We ran HISS on hydrogen interstitial (H_i) in amorphous In-Hf oxide with In:Hf = 5:1 (18 electron-trapping sites sampled, Fermi level at the CBM) (remark: a learned potential made the glass; not checked against measurements) and found that its fraction of sites with thermodynamically stable charge state +1 is 94 % and its fraction of sites with thermodynamically stable charge state -1 is 6 %.
When the dissociation of cyclo[C(CH3)(SiI2)CHCHCHCH]* into cyclo[C(CH3)(SiI)CHCHCHCH]* and I* on Sc/Si-terminated ScSi(010) (c < a < b setting) is calculated with RPBE//rev-vdW-DF2 (remark: not checked against measurements; a pose with a barely broken bond is lower), the energy change of the surface reaction, each species adsorbed on its own is -0.26 eV.
When the aqueous cleavage of the Al-N bond of Al(OH)2(H2O)-NHAl(OH)2(H2O) (a cluster model of AlN) by NH2OH (by its O) (3 additional explicit water molecules, 1 M etchant, pathway in which the metal first binds the incoming group) is calculated with LC-ωPBE-D3(BJ)/SMD//B3LYP-D4 (remark: this method missed its lab check; the change with temperature is unreliable; the metal has fewer neighbors than in many solids, so may react far more easily than its film; the metal may hold too few waters; ωB97M-V's barriers on metals are below measured ones; forms with a further bridge, which can be much lower, were left out), the per-bond log10 TST rate (rate in s⁻¹) for 1 M etchant at T = 80 °C is 2.7.
When an Ag_C center in cubic diamond (C) (total spin moment of 2 μB in the -1 charge state and 1 μB in the -2 charge state) is calculated with r²SCAN (remark: the spin is unsure), the ΔQ (-1/-2) is 0.79 amu^½ Å and the maximum atomic displacement between charge states -1 and -2 is 0.06 Å.